{"compound": "Na2MgMoO4", "space_group": "P2/m", "method": "r2SCAN+U shifted to the HSE06 gap", "calculated onset above band gap [eV]": 0.24, "onset of direct absorption at 10 per μm [eV]": 3.93, "direct absorption at 589 nm [per μm]": 0.038, "efficiency of an ideal solar cell 0.5 μm thick by direct absorption [%]": 11.2}
{"compound": "monoclinic RuRb4O5", "space_group": "C2", "method": "r2SCAN shifted to the HSE06 gap", "calculated onset above band gap [eV]": 0.06, "onset of direct absorption at 10 per μm [eV]": 3.53, "direct absorption at 589 nm [per μm]": 0.00, "efficiency of an ideal solar cell 0.5 μm thick by direct absorption [%]": 7.0}
{"compound": "rhombohedral AuCu3S2", "space_group": "R-3m", "method": "r2SCAN shifted to the HSE06 gap", "calculated onset above band gap [eV]": 0.00, "onset of direct absorption at 10 per μm [eV]": 2.97, "direct absorption at 589 nm [per μm]": 0.00, "efficiency of an ideal solar cell 0.5 μm thick by direct absorption [%]": 9.2}
{"compound": "monoclinic PaInTl2S4", "space_group": "P2/m", "method": "r2SCAN+rVV10 shifted to the HSE06 gap", "calculated onset above band gap [eV]": 0.68, "onset of direct absorption at 10 per μm [eV]": 2.09, "direct absorption at 589 nm [per μm]": 10, "efficiency of an ideal solar cell 0.5 μm thick by direct absorption [%]": 10.3}
{"compound": "monoclinic Ca6S5", "space_group": "C2/m", "method": "r2SCAN+rVV10 shifted to the HSE06 gap", "calculated onset above band gap [eV]": 0.23, "onset of direct absorption at 10 per μm [eV]": 1.84, "direct absorption at 589 nm [per μm]": 18, "efficiency of an ideal solar cell 0.5 μm thick by direct absorption [%]": 24.3}
{"compound": "rhombohedral MoLi2Cl6", "space_group": "R-3", "method": "r2SCAN+U+rVV10 shifted to the HSE06 gap", "calculated onset above band gap [eV]": 0.26, "onset of direct absorption at 10 per μm [eV]": 3.63, "direct absorption at 589 nm [per μm]": 2.2, "efficiency of an ideal solar cell 0.5 μm thick by direct absorption [%]": 23.3}
{"compound": "trigonal AsTeCl", "space_group": "P3m1", "method": "r2SCAN+rVV10 shifted to the HSE06 gap", "calculated onset above band gap [eV]": 0.22, "onset of direct absorption at 10 per μm [eV]": 2.21, "direct absorption at 589 nm [per μm]": 3.3, "efficiency of an ideal solar cell 0.5 μm thick by direct absorption [%]": 23.4}
{"compound": "tetragonal NbTl2Cl6", "space_group": "I4/mmm", "method": "r2SCAN+rVV10 shifted to the HSE06 gap", "calculated onset above band gap [eV]": 1.55, "onset of direct absorption at 10 per μm [eV]": 4.31, "direct absorption at 589 nm [per μm]": 0.00, "efficiency of an ideal solar cell 0.5 μm thick by direct absorption [%]": 1.5}
{"compound": "monoclinic ZrThN2Te", "space_group": "P2_1/m", "method": "r2SCAN shifted to the HSE06 gap", "calculated onset above band gap [eV]": 0.82, "onset of direct absorption at 10 per μm [eV]": 3.15, "direct absorption at 589 nm [per μm]": 0.00, "efficiency of an ideal solar cell 0.5 μm thick by direct absorption [%]": 6.5}
{"compound": "orthorhombic CePN3", "space_group": "Cmcm", "method": "r2SCAN shifted to the HSE06 gap", "calculated onset above band gap [eV]": 0.16, "onset of direct absorption at 10 per μm [eV]": 2.76, "direct absorption at 589 nm [per μm]": 0.00, "efficiency of an ideal solar cell 0.5 μm thick by direct absorption [%]": 9.6}
{"compound": "orthorhombic silver tetrachloropalladate (Ag2PdCl4)", "space_group": "Cmce", "method": "r2SCAN shifted to the HSE06 gap", "calculated onset above band gap [eV]": 0.22, "onset of direct absorption at 10 per μm [eV]": 3.10, "direct absorption at 589 nm [per μm]": 0.00, "efficiency of an ideal solar cell 0.5 μm thick by direct absorption [%]": 10.7}
{"compound": "monoclinic Rh2CoK3Se6", "space_group": "C2/m", "method": "r2SCAN shifted to the HSE06 gap", "calculated onset above band gap [eV]": 0.23, "onset of direct absorption at 10 per μm [eV]": 2.21, "efficiency of an ideal solar cell 0.5 μm thick by direct absorption [%]": 19.9}
{"compound": "rhombohedral Al4InCuS8", "space_group": "R3m", "method": "r2SCAN shifted to the HSE06 gap", "calculated onset above band gap [eV]": 0.37, "onset of direct absorption at 10 per μm [eV]": 4.30, "direct absorption at 589 nm [per μm]": 0.049, "efficiency of an ideal solar cell 0.5 μm thick by direct absorption [%]": 12.9}
{"compound": "tetragonal ZnNa2Ge2Se6", "space_group": "I4/mcm", "method": "r2SCAN+rVV10 shifted to the HSE06 gap", "calculated onset above band gap [eV]": 0.63, "onset of direct absorption at 10 per μm [eV]": 3.09, "direct absorption at 589 nm [per μm]": 0.00, "efficiency of an ideal solar cell 0.5 μm thick by direct absorption [%]": 6.0}
{"compound": "trigonal MgEu2H6", "space_group": "P-3m1", "method": "r2SCAN shifted to the HSE06 gap", "calculated onset above band gap [eV]": 0.43, "onset of direct absorption at 10 per μm [eV]": 2.37, "direct absorption at 589 nm [per μm]": 0.00, "efficiency of an ideal solar cell 0.5 μm thick by direct absorption [%]": 14.6}
{"compound": "orthorhombic CrYS3", "space_group": "Pnma", "method": "r2SCAN shifted to the HSE06 gap", "calculated onset above band gap [eV]": 0.57, "onset of direct absorption at 10 per μm [eV]": 2.19, "direct absorption at 589 nm [per μm]": 6.8, "efficiency of an ideal solar cell 0.5 μm thick by direct absorption [%]": 19.1}
{"compound": "CrWF6", "space_group": "R-3", "method": "r2SCAN+U shifted to the HSE06 gap", "calculated onset above band gap [eV]": 1.08, "onset of direct absorption at 10 per μm [eV]": 3.42, "direct absorption at 589 nm [per μm]": 0.00, "efficiency of an ideal solar cell 0.5 μm thick by direct absorption [%]": 1.3}
{"compound": "tetragonal CdHgGeSe4", "space_group": "I-4", "method": "r2SCAN+rVV10 shifted to the HSE06 gap", "calculated onset above band gap [eV]": 0.05, "onset of direct absorption at 10 per μm [eV]": 2.57, "direct absorption at 589 nm [per μm]": 5.0, "efficiency of an ideal solar cell 0.5 μm thick by direct absorption [%]": 29.7}
{"compound": "BaSeS", "space_group": "Cmcm", "method": "r2SCAN+rVV10 shifted to the HSE06 gap", "calculated onset above band gap [eV]": 0.19, "onset of direct absorption at 10 per μm [eV]": 3.38, "direct absorption at 589 nm [per μm]": 2.3, "efficiency of an ideal solar cell 0.5 μm thick by direct absorption [%]": 19.0}
{"compound": "FeGa2Se4", "space_group": "I-4", "method": "r2SCAN shifted to the HSE06 gap", "calculated onset above band gap [eV]": 0.15, "onset of direct absorption at 10 per μm [eV]": 3.79, "direct absorption at 589 nm [per μm]": 0.00, "efficiency of an ideal solar cell 0.5 μm thick by direct absorption [%]": 7.4}
{"compound": "orthorhombic CuTl2LiSe2", "space_group": "Ibam", "method": "r2SCAN+rVV10 shifted to the HSE06 gap", "calculated onset above band gap [eV]": 0.75, "onset of direct absorption at 10 per μm [eV]": 1.99, "direct absorption at 589 nm [per μm]": 16, "efficiency of an ideal solar cell 0.5 μm thick by direct absorption [%]": 13.7}
{"compound": "monoclinic AlLa2N3", "space_group": "C2/c", "method": "r2SCAN shifted to the HSE06 gap", "calculated onset above band gap [eV]": 0.23, "onset of direct absorption at 10 per μm [eV]": 3.23, "direct absorption at 589 nm [per μm]": 0.00, "efficiency of an ideal solar cell 0.5 μm thick by direct absorption [%]": 6.6}
{"compound": "monoclinic OsSrO3", "space_group": "C2/m", "method": "r2SCAN shifted to the HSE06 gap", "calculated onset above band gap [eV]": 0.09, "onset of direct absorption at 10 per μm [eV]": 2.39, "direct absorption at 589 nm [per μm]": 0.00, "efficiency of an ideal solar cell 0.5 μm thick by direct absorption [%]": 14.7}
{"compound": "monoclinic AuRb2F6", "space_group": "C2/m", "method": "r2SCAN shifted to the HSE06 gap", "calculated onset above band gap [eV]": 0.08, "onset of direct absorption at 10 per μm [eV]": 4.69, "direct absorption at 589 nm [per μm]": 0.00, "efficiency of an ideal solar cell 0.5 μm thick by direct absorption [%]": 6.0}